DFT results

## benzene adsorbed on amorphous SiO2 with 4.1 OH per nm², adsorbed without dissociation, 0.69/nm²
ωB97M-V//r2SCAN+rVV10 results
remark: the same calculation in r2SCAN+rVV10 missed its lab check; one small patch, and a learned potential made the glass; the surface is metastable, as it has a lower form
binding energy to the surface (negative if bound): -0.71 eV

## AlCl₃ adsorbed on Si(100)-(2×1) with one NH₂ and one H per dimer, all NH₂ on the same side of the row, coverage 0.85 per nm², intact
RPBE-D3//r2SCAN+rVV10 results
remark: not checked against measurements; counts from the monomer, though the vapour can be largely dimers
binding energy to the surface (negative if bound): -1.93 eV

## AlCl3 adsorbed on hydroxylated monoclinic HfO2(-111), with 2.3 terminal OH, 2.3 bridging OH and 2.3 H2O per nm², coverage 0.76 per nm², intact
HSE06-D3//r2SCAN+rVV10 results
remark: not checked against measurements; counts from the monomer, though the vapour can be largely dimers; a bond of the surface opens
binding energy to the surface (negative if bound): -3.21 eV

## SiI4 adsorbed on Ru(0001), with a full layer of H in fcc hollows, coverage 0.99 per nm², intact
vdW-DF2 results
remark: not checked against measurements; at best metastable, as a reacted form is lower in r2SCAN+rVV10
binding energy to the surface (negative if bound): -0.54 eV

## NH<sub>3</sub> precursor or reactant on a fluorinated α-Al<sub>2</sub>O<sub>3</sub>(0001) surface with 15.3 bridging fluorine atoms per nm², adsorbed without dissociation, 0.73/nm²
RPA@PBEsol//r2SCAN+rVV10 results
remark: not checked against measurements
binding energy to the surface (negative if bound): -0.11 eV

## amorphous Ta<sub>2</sub>O<sub>5</sub> bearing 4.7 OH per nm², with adsorbed NH<sub>3</sub>, adsorbed without dissociation, 0.79/nm²
HSE06-D3//r2SCAN+rVV10 results
remark: not checked against measurements; one small patch, and a learned potential made the glass; the surface is metastable, as it has a lower form
binding energy to the surface (negative if bound): -1.12 eV

## CH3CH2OH adsorbed on Mo(110)
RPBE//rev-vdW-DF2 results
remark: the same calculation in rev-vdW-DF2 missed its lab check
ΔE<sub>ads</sub> (negative for stable adsorption): -0.14 eV
ΔE<sub>f</sub> (vs. CH<sub>4</sub>(g), H<sub>2</sub>O(g), H<sub>2</sub>(g)): 1.79 eV